Calculated properties

* V<sub>2</sub>Pt<sub>9</sub>Ga (P4/mmm): r2SCAN meta-GGA volume scaling exponent of the magnetic moment 1.45, inverse volume compressibility 248 GPa
* Ba<sub>2</sub>YZrO<sub>6</sub> (C2/m): r2SCAN meta-GGA volume scaling exponent of the magnetic moment 0.50, inverse volume compressibility 122 GPa